First-principles data

Si<sub>3</sub>Ge<sub>2</sub>Sn (space group P3m1, No. 156), As<sub>Ge</sub> defect (site 1 of 2), 12.5% As doping; revPBE (remark: doubtful); M<sub>tot</sub> per cell: 0.066 μB; highest spin magnetic moment among all atomic sites: 0.002 μB
PdTa<sub>2</sub>S<sub>3</sub>Te<sub>3</sub>, 2D form; PBEsol (remark: doubtful); electron work function: 5.1 eV